{"formula": "As3 O12 Sb1 W2", "sg": "Pm", "case": "temperature: 900, bands: hse06, carriers: electrons, doping: 19", "xc": "AMSET without the carriers' screening of phonons (r2SCAN's bands fitted to HSE06's, without spin-orbit coupling)", "n-type Seebeck coefficient S (10¹⁹ cm⁻³, 900 K, AMSET) [μV/K]": -516, "AMSET power factor at 900 K and optimal electron doping [μW/(cm K²)]": 4.7, "maximum n-type power factor along the best axis at 900 K (AMSET) [μW/(cm K²)]": 8.7, "thermoelectric power factor (PF) anisotropy ratio, best/worst axis, with electron doping optimised for the best axis (AMSET, T = 900 K)": 671.9, "ZT at optimal n-type doping (T = 900 K, assumed κL)": 0.32}
{"formula": "Sn2 Zr1", "sg": "Fddd", "case": "(131) surface plane", "xc": "r2SCAN+rVV10", "surface energy σ [J/m2]": 1.32}
{"formula": "B2 Ge1 V5", "sg": "I4/mcm", "xc": "r2SCAN+rVV10", "ΔEf [eV atom⁻¹]": -0.70}
{"formula": "Cr2 Te4 Ti1", "sg": "C2/m", "xc": "PBEsol", "average current spin polarisation with electron–phonon scattering alone [%]": 31, "maximum spin polarization of the phonon-limited current over all directions [%]": 53, "magnitude of the mean phonon-limited current spin polarization [%]": 31, "electrical resistivity due to phonon scattering at room temperature along the least resistive direction [uOhm cm]": 81.13}